First-principles data

TPSS run on Ti6Nb2PdPt3 (space group I4mm, tetragonal) (remark: doubtful: it includes the strain energy of another functional's geometry) finished: energy of mixing from Ti3NbPd2 and Ti3NbPt2 in the P4/mmm structure = -6.887 meV/atom
TPSS run on Ti6Nb2Pd3Pt (space group I4mm, tetragonal) (remark: doubtful: it includes the strain energy of another functional's geometry) finished: energy of mixing from Ti3NbPd2 and Ti3NbPt2 in the P4/mmm structure = -7.222 meV/atom
DFT (r2SCAN) run on Ti3NbPdPt (space group I4/mmm, tetragonal) (remark: doubtful: the cell and its end members may not have kept one structure) finished: energy of mixing from Ti3NbPd2 and Ti3NbPt2 in the P4/mmm structure = -17.52 meV/atom